Simulation summary

1. silicon vacancy (V_Si) near the interface of SiO2 with (110)-oriented Si0.75Ge0.25 coherently strained to silicon, 4.5 Å into the Si0.75Ge0.25 from interface 2, at a site bonded to 1 Ge + 3 Si: HSE06 hybrid DFT (remark: one site in one model; one charge is only metastable; a broken-symmetry spin state; this method missed its lab check) trap energy E_T − E_v in Si0.75Ge0.25 band-edge reference, vertical transition +1 → 0 0.02 eV, E_relax after vertical transition (+1 → 0) 0.22 eV, trap energy E_T − E_v in Si0.75Ge0.25 band-edge reference, vertical transition 0 → +1 -0.38 eV, E_relax after vertical transition (0 → +1) 0.18 eV, mass-weighted displacement ΔQ between charge states +1 and 0 2.4 amu^½ Å
2. near-interface Ge vacancy in a pseudomorphic Si0.75Ge0.25/Si(001) heterostructure, 3.4 Å into the Si0.75Ge0.25 from interface 1, at a site bonded to 2 Ge + 2 Si: HSE06 hybrid DFT (remark: one site in one model; one charge is only metastable; includes a wider rearrangement of the stack; this method missed its lab check; includes rebonding) trap energy E_T − E_v in Si0.75Ge0.25 band-edge reference, vertical transition +1 → 0 0.10 eV, E_relax after vertical transition (+1 → 0) 0.39 eV, mass-weighted displacement ΔQ between charge states +1 and 0 24.8 amu^½ Å